HgTl2PbBr4 (space group C2/m, #12), (100) plane strained biaxially by -0.5% / WC / hole mass (harmonic mean over directions) 0.470 m_e
InBr3 (indium(III) bromide), sheet / GLLB-SC (remark: doubtful) / hole mass (harmonic mean over directions) 1.056 m_e
Pb2Zn3STe4 (space group R3m) / DFT-LDA (remark: doubtful: the gap is so narrow that the bands may be inverted) / hole mass (harmonic mean over directions) 0.312 m_e
CS2 (carbon disulfide) (space group P42/mnm, #136) / DFT-LDA (remark: doubtful) / hole mass (harmonic mean over directions) 0.929 m_e
SnSi2O6 (space group C222), on the lattice of Si2GeO6 / r2SCAN meta-GGA (remark: doubtful) / hole mass (harmonic mean over directions) 2.050 m_e
KSnH (space group P21/m, #11) / DFT (PBEsol) / hole mass (harmonic mean over directions) 0.327 m_e / shear modulus (Hill average) 9.85 GPa / Young's modulus (Hill average) 24.47 GPa / Poisson's ratio (Hill average) 0.242 / longitudinal speed of sound in a polycrystal 2.958 km/s
C6H9N5Pd (space group P-1), at 8 GPa / r2SCAN+rVV10 (remark: doubtful) / hole mass (harmonic mean over directions) 2.052 m_e
YAgTe2 (space group C2/m, #12) / DFT-LDA / hole mass (harmonic mean over directions) 0.251 m_e
CO2 (carbon dioxide) (space group P42/mnm, #136), at 2 GPa / r2SCAN+D3(BJ) (remark: doubtful: two programs disagree under rVV10) / hole mass (harmonic mean over directions) 2.469 m_e
LuSb2O4Cl (space group P4/mmm, #123) / BLYP+U / hole mass (harmonic mean over directions) 1.046 m_e
K2PdHg2Cl8 (space group C2/m, #12) / DFT (PBEsol) / hole mass (harmonic mean over directions) 2.483 m_e
MgBe2Zn3Te6 (space group P3m1) / HLE16 / hole mass (harmonic mean over directions) 0.465 m_e
MgHgZnTe3 (space group Imm2, #44), [010], [001] shear strain component = +3.6% / MS-B86bl / hole mass (harmonic mean over directions) 0.215 m_e
CaPdO3 (space group P63/mmc, #194), at 4 GPa / r2SCAN meta-GGA / hole mass (harmonic mean over directions) 1.989 m_e
C18H24N2O4 (space group P-1, #2), at 1 GPa / PBEsol+D3(BJ) (remark: doubtful) / hole mass (harmonic mean over directions) 1.621 m_e
hexagonal diamond silicon, [11-20], [0001] shear strain component = +0.75% / DFT-LDA / hole mass (harmonic mean over directions) 0.261 m_e; vs experiment: unstrained Si (Fd-3m): hole mass = 0.5 m_e (single effective mass)
Pb2Mg3S4Se (space group R3m, #160) / DFT-LDA (remark: doubtful) / hole mass (harmonic mean over directions) 2.130 m_e
Ca2LaBiO6 (space group R-3, #148) / r2SCAN meta-GGA (remark: doubtful) / hole mass (harmonic mean over directions) 2.786 m_e
SrTa2O6 (strontium metatantalate) (space group C2/m, #12), under biaxial strain of +1.5% in the (100) plane, other dimensions fixed / BEEF-vdW / hole mass (harmonic mean over directions) 1.497 m_e / energy relative to the unstrained cell 4.251 meV/atom / mean in-plane stress, positive in tension 3.214 GPa
CdMg7S6Se2 (space group P3m1, #156), (0001) plane strained biaxially by +1% / r2SCAN meta-GGA / hole mass (harmonic mean over directions) 0.715 m_e / energy relative to the unstrained cell 1.453 meV/atom / mean in-plane stress, positive in tension 1.022 GPa
HfSnPt2Se8 (space group P2/m, #10) / revTPSS / hole mass (harmonic mean over directions) 0.467 m_e
tetragonal calcium titanate (space group I4/mcm, #140) / r2SCAN+D3(BJ) (remark: doubtful) / hole mass (harmonic mean over directions) 1.925 m_e
CdZn4S2Se3 (space group R3m), +2.4% biaxial strain in the (0001) plane, other dimensions held / optPBE-vdW / hole mass (harmonic mean over directions) 0.250 m_e
Pb2AlNbO6 (space group Fm-3m, #225) / MS2 / hole mass (harmonic mean over directions) 0.423 m_e